| Crystal | Symmetry | Method | Shear modulus [GPa] | E [GPa] |
|---|---|---|---|---|
| CoPO4 | Cc | r2SCAN+U+rVV10 | 11 | 28 |
| Mo₄Bi₂SrO₁₆ | C2/c | r2SCAN+rVV10 | 30 | 78 |
| Cu3BS4 | I-42m | DFT (r2SCAN) | 39 | 104 |
| Ti3GaC | Cmcm | DFT (r2SCAN) | 115 | 277 |